Simulation summary

Within DFT-PBE, O3SrZr (space group Cm) is found to have an avg. NN distance at the Sr site (7 neighbors) of 2.620 Å.